First-principles data

a-Si3N4 surface bearing 4.3 NH2 groups and 4.3 NH groups per nm², reaction [C5H7O2]* + HfCp2Me2 → Me* + [C5H7O2]Hf(C5H5)2Me (HfCp2Me2 = bis(cyclopentadienyl)dimethylhafnium) at a full inhibitor layer of acetylacetone (enol) (bound by Hacac + NH2* → C5H7O2* + NH3; 3.4 per nm²), supercell area 1.16 nm², p_gas = 10 Pa by transition-state theory on ωB97M-V//r²SCAN+rVV10 (remark: not checked against measurements; from a constrained structure, not a true saddle; its edge-sharing tetrahedra may be unusually reactive; one patch of a glass that a learned potential made; the final products' energy is unknown; the slab has a lower form; with estimated vibrations) → log10 of the net rate per site in s⁻¹, ignoring competing reactions (150 °C) -54.8, log10 of the net rate per site in s⁻¹, ignoring competing reactions (250 °C) -44.9, log10 of the net rate per site in s⁻¹, ignoring competing reactions (350 °C) -38.2
bare Ru(0001), reaction RuO4 → RuO4* (between the inhibitors) at a full inhibitor layer of ethanethiol (bound by EtSH → C2H5S* + ½ H2; 6.3 per nm²), 1.57 nm² cell, gas at 10 Pa by transition-state theory on rev-vdW-DF2//r²SCAN+rVV10 (remark: not checked against measurements; each molecule is taken to wait as the bound ion; from a constrained structure, not a true saddle; the adsorbed precursor is ionized, so this holds only at about one per cell; the inhibitors move aside, over an unknown barrier; the top may be a constrained point on the way into the layer; with estimated vibrations) → log10 of the net rate per site in s⁻¹, ignoring competing reactions (150 °C) -1.1, log10 of the net rate per site in s⁻¹, ignoring competing reactions (250 °C) -0.7, log10 of the net rate per site in s⁻¹, ignoring competing reactions (350 °C) -0.5
α-cristobalite SiO2(101) surface with 4.9 Si-H groups per nm², reaction Si-H* + BuSH → Si-SBu* + H2 (BuSH = butanethiol), supercell area 1.63 nm², p_gas = 10 Pa by transition-state theory on r²SCAN+rVV10 (remark: this method missed its lab check on sticking probabilities) → log10 of the net rate per site in s⁻¹, ignoring competing reactions (150 °C) -19.1, log10 of the net rate per site in s⁻¹, ignoring competing reactions (250 °C) -15.6, log10 of the net rate per site in s⁻¹, ignoring competing reactions (350 °C) -13.2, log10 of the net rate per site in s⁻¹, ignoring competing reactions (450 °C) -11.5
a-HfO2 slab with 6.7 surface OH per nm², reaction O-H* + HfCl4 → O-HfCl3* + HCl at a full inhibitor layer of aniline (bound by aniline + OH* → C6H6N* + H2O; 4.2 per nm²), supercell area 1.19 nm², p_gas = 10 Pa by transition-state theory on HSE06-D3(BJ)//r²SCAN+rVV10 (remark: not checked against measurements; one patch of a glass that a learned potential made; with estimated vibrations) → log10 of the net rate per site in s⁻¹, ignoring competing reactions (150 °C) -7.5, log10 of the net rate per site in s⁻¹, ignoring competing reactions (250 °C) -6.5, log10 of the net rate per site in s⁻¹, ignoring competing reactions (350 °C) -5.8
bare Mo(110), reaction [O]* + Mo(CO)6 → [O]Mo(CO)5* + CO at a full inhibitor layer of CF3COOH (bound by CF3COOH → C2OF3* + O* + ½ H2; 3.9 per nm²), 1.54 nm² cell, gas at 10 Pa by transition-state theory on optB88-vdW//r²SCAN+rVV10 (remark: not checked against measurements; with estimated vibrations) → log10 of the net rate per site in s⁻¹, ignoring competing reactions (150 °C) -19.7, log10 of the net rate per site in s⁻¹, ignoring competing reactions (250 °C) -16.6, log10 of the net rate per site in s⁻¹, ignoring competing reactions (350 °C) -14.5
a-Al2O3 slab with 7.2 surface OH per nm², reaction BuPO3H2 → O2P(OH)Bu* + H* (by O-H scission; BuPO3H2 = butylphosphonic acid), supercell area 1.11 nm², p_gas = 10 Pa by transition-state theory on rev-vdW-DF2//r²SCAN+rVV10 (remark: this method missed its lab check on sticking probabilities; one patch of a glass that a learned potential made; other bonds change too; the product can fall back, so it assumes a further step that takes 1 s; the slab has a lower form; with estimated vibrations) → log10 of the net rate per site in s⁻¹, ignoring competing reactions (150 °C) -2.1, log10 of the net rate per site in s⁻¹, ignoring competing reactions (250 °C) -1.3, log10 of the net rate per site in s⁻¹, ignoring competing reactions (350 °C) -0.8, log10 of the net rate per site in s⁻¹, ignoring competing reactions (450 °C) -1.8
bare W(110), reaction Ru(EtCp)(NC4H4) → C11H12NRu* + H* (by C-H scission; Ru(EtCp)(NC4H4) = (ethylcyclopentadienyl)(pyrrolyl)ruthenium), 1.13 nm² cell, gas at 10 Pa by transition-state theory on r²SCAN+rVV10 (remark: this method missed its lab check on sticking probabilities; assumes that the H is carried off; crowded by its periodic images; the adsorbed molecule has a nearly broken bond; with estimated vibrations) → log10 of the net rate per site in s⁻¹, ignoring competing reactions (150 °C) -3.2, log10 of the net rate per site in s⁻¹, ignoring competing reactions (250 °C) -0.1, log10 of the net rate per site in s⁻¹, ignoring competing reactions (350 °C) 2.0, log10 of the net rate per site in s⁻¹, ignoring competing reactions (450 °C) 3.4
bare TiN(100) surface, reaction [C4H9S]* + MoCp2H2 → H* + [C4H9S]MoH(C5H5)2 (MoCp2H2 = bis(cyclopentadienyl)dihydridomolybdenum) at a full inhibitor layer of butanethiol (bound by BuSH → C4H9S* + ½ H2; 5.6 per nm²), less one molecule per cell,, supercell area 1.78 nm², p_gas = 10 Pa by transition-state theory on r²SCAN+rVV10 (remark: not checked against measurements; a higher saddle may lie on the way; from a constrained structure, not a true saddle; other bonds change too; the reference layer relaxed to a lower form; with estimated vibrations) → log10 of the net rate per site in s⁻¹, ignoring competing reactions (150 °C) -27.6, log10 of the net rate per site in s⁻¹, ignoring competing reactions (250 °C) -22.5, log10 of the net rate per site in s⁻¹, ignoring competing reactions (350 °C) -19.0